CsGa₉Rb₂ (I4̄m2, #119) / DFT-PBE / formation energy referenced to the I4̄m2 phases of RbGa₃ and CsGa₃ 2.520 meV per atom